DFT results

1. C₂H₄ on C-precovered Rh(111) (4.0 C/nm²), 1.01 nm² cell: r²SCAN+rVV10//rev-vdW-DF2 (remark: the same calculation in rev-vdW-DF2 missed its lab check on clean surfaces; the slab's lower magnetic state isn't used) adsorption energy ΔE_ads (exothermic negative) -1.31 eV, change in E_ads with respect to the pristine surface (positive = less strongly bound) 0.19 eV
2. O₃ on free-standing graphene, coverage 0.77 per nm², intact: rev-vdW-DF2//r²SCAN+rVV10 adsorbate binding energy E_b (more negative = stronger binding) -0.39 eV
3. RuCp2 adsorbed on hydroxylated β-Ga2O3(010), with 5.8 terminal OH and 5.8 bridging OH per nm², coverage 0.73 per nm², intact: r²SCAN+rVV10 (remark: not checked against measurements) adsorbate binding energy E_b (more negative = stronger binding) -0.92 eV
4. TiCl₄ adsorbed on fluorinated anatase TiO₂(101), with 5.2 terminal F and 5.2 bridging F per nm², coverage 0.86 per nm², intact: RPA@PBEsol//r²SCAN+rVV10 (remark: not checked against measurements) adsorbate binding energy E_b (more negative = stronger binding) -0.33 eV